Simulation summary

InAg<sub>3</sub>O<sub>2</sub> (indium silver oxide) [Pmma] by PW91 => average DOS within approximately ±0.4 eV of the Fermi level 0.169 states/eV per atom
ordered InP<sub>0.6</sub>As<sub>0.4</sub>(11-20) surface [R3m], 4.3 Å film by DFT (PBE) => electron affinity χ 3.6 eV